DFT results

compound & symmetry & method & result \\
\hline
Ga$_3$AgPd$_5$ & P6$_3$/mcm, No. 193 & r2SCAN meta-GGA & first-neighbor distance r(Pd–Ga) 2.46 angstrom; first-neighbor distance r(Pd–Ag) 2.76 angstrom; first-neighbor distance r(Pd–Pd) 2.76 angstrom \\
Tl3WBr8 & Cmc21 & r2SCAN+U+rVV10 & Tl 6s PDOS per atom integrated over occupied states 1.9; centre of gravity of the occupied Tl 6s states with respect to the top of the valence band -4.05 eV; Tl 6p PDOS per atom integrated over occupied states 0.9; W 5d PDOS per atom integrated over occupied states 4.4; Br 4p PDOS per atom integrated over occupied states 5.3; centre of gravity of the occupied Br 4p states with respect to the top of the valence band -2.42 eV \\